First-principles data

Crystal	Space group	System	Method	Result
SrZnIn2Sn	I4mm	-	r2SCAN	cell length a 4.785 Å; lattice parameter c 11.62 Å; theoretical density 6.260 g/cc; ⟨dNN⟩ 2.863 Å; average Sn nearest-neighbor distance 2.625 Å
LaOs₄Y	F4̄3m	m/n superlattice, m = 1, n = 1	HSE06	mean atomic volume 18.4 Å³/atom
Ta2Mo3W3	Pmmm	1 + 1 superlattice	r2SCAN	density of electronic states g(E) within roughly 0.4 eV on either side of the Fermi level 0.412 states/eV per atom
BCGePTi₄	P3m1	m/n superlattice, m = 1, n = 1	PBEsol	formation energy per atom -0.85 eV/atom